[one-shot HSE06 on r2SCAN+rVV10 orbitals and geometries] substrate-free HfO2 film with a thickness of 6 cation layers, cut parallel to the (001) plane of the polar Pca21 crystal, polar axis c, 1×2 cell, with 3 × (F⁻ added on the positive face and O replaced by F on the negative face) per 52 Å² cell (remark: not checked against measurements; includes the effect of the field from its faces' net charge; it may have no barrier to the lower form; only metastable): slab excess energy over the bulk crystal and isolated HF and H2O at 0 K, divided by the combined area of both faces = 0.487 J m⁻², relative energy (references: monoclinic P21/c bulk, free HF and free H2O, 0 K) = 204.6 meV per cation
[r2SCAN on r2SCAN+rVV10 geometries] substrate-free ZrO2 film with a thickness of 3 cation layers, cut parallel to the (101) plane of the polar Pca21 crystal, polar axis c, bare, faces named by its polarization as cut (remark: not checked against measurements; the film left that phase as it relaxed, and what it became depends on the search): slab energy in excess of the bulk crystal divided by the total area of both surfaces = 1.571 J m⁻², energy difference E − E_m (m: bulk monoclinic P21/c phase) = 1261.7 meV per cation, vacuum level offset ΔE_vac (positive polar face minus negative polar face) = 0.00 eV